Q: What does r²SCAN, from the optical spectrum give for Nb3Pd [Pm-3n, cubic]?
A: The ω_p,intra is 3.01 eV.

Q: What does r²SCAN, from the optical spectrum give for Ti5Si3N [P6_3/mcm, hexagonal]?
A: The ω_p,intra is 2.61 eV.

Task: estimate the r²SCAN, from the optical spectrum result for BiCo2O6 [P-31m, trigonal] (wavelength: 633, thickness: 10).
Answer: ω_p,intra 2.13 eV

Task: estimate the r²SCAN, from the optical spectrum result for Fe2Ni3 [I4/mmm, tetragonal].
Answer: ω_p,intra 6.85 eV

Q: What does r²SCAN+rVV10, from the optical spectrum give for Ba2Ni2Zn [R-3m, rhombohedral]?
A: The ω_p,intra is 3.24 eV.

Task: estimate the r²SCAN+rVV10, from the optical spectrum result for Zr7N8 [C2/m, monoclinic].
Answer: ω_p,intra 4.70 eV

Q: What does r²SCAN, from the optical spectrum give for Ti4O3N [Pm-3m]?
A: The ω_p,intra is 6.51 eV.

Q: What does r²SCAN, from the optical spectrum give for TbCu6Al6 [Immm, orthorhombic]?
A: The ω_p,intra is 5.48 eV.